Calculations on MnVC2(11-20) surface in P-6m2, #187 (6.7 Å film) with GGA-PBEsol (remark: doubtful) yield an average DOS within approximately ±0.2 eV of the Fermi level of 0.692 states/eV per atom. With PET-OMat-S (machine-learned potential), we obtain for MnCo6Pt in P4/mmm, #123 an isotropic shear modulus μ (Hill approximation) of 87.46 GPa, a VRH Young's modulus of 190.8 GPa, an elastic stiffness constant C11 of 153.7 GPa, an elastic stiffness constant C12 of 59.14 GPa, an elastic stiffness constant C13 of 37.11 GPa and an elastic stiffness constant C33 of 131.5 GPa.